Crystal	Method	Net Bader charge on the adsorbate [e]	Work function change on adsorption (one adsorbate per 1.02 nm²) [eV]	Highest harmonic wavenumber of the adsorbate [cm-1]
AlH/Ru(0001)	rev-vdW-DF2	0.83	-0.43	1600